Simulation summary

Compound; Functional; Remark; Distance to the nearest W atom (at the step's foot) [Å]; Bader charge (at the step's foot) [e]; Magnitude of its Hirshfeld spin moment (at the step's foot) [μB]
single Ni adatom at a close-packed step on the W(110) surface; r2SCAN+rVV10; the slab's magnetism may be an artefact; 2.35; -0.42; 0.01